First-principles data

Formula, Space group, System, Method, Surface energy [J/m²]
triclinic Ir₅Si₄, #2, (100)-oriented surface, DFT (r2SCAN), 1.53